According to B2GP-PLYP-D3(BJ)//ωB97X-D3(BJ), the gas-phase dissociative ionization e⁻ + tBuF → tBu⁺ + F + 2 e⁻ (parent molecule: tert-butyl fluoride) (remark: this method's mean absolute error is over its lab check's limit) has a 0 K thermochemical limit for the reaction of 11.58 eV. At the ωB97M-V//ωB97X-D3(BJ) level, the gas-phase dissociative ionization e⁻ + HfF2(NMe2)2 → HfF2(NMe2) + NMe2⁺ + 2 e⁻ (remark: not checked against measurements; a ground state's spin is unsure; the ion is taken intact, though it has a lower isomer) shows a 0 K thermochemical limit for the reaction of 12.86 eV.